When Ba₅B₄O₁₀F₂ in C2/c is calculated with r2SCAN meta-GGA, the average volume of barium atoms by Bader partitioning is 23.9 Å3, the average volume of boron atoms by Bader partitioning is 1.6 Å3, the average volume of oxygen atoms by Bader partitioning is 16.0 Å3 and the average volume of fluorine atoms by Bader partitioning is 14.9 Å3. When Ni4PtZn3 in Pmma is calculated with r2SCAN meta-GGA, the average volume of nickel atoms by Bader partitioning is 11.4 Å3, the average volume of platinum atoms by Bader partitioning is 17.4 Å3 and the average volume of zinc atoms by Bader partitioning is 11.0 Å3.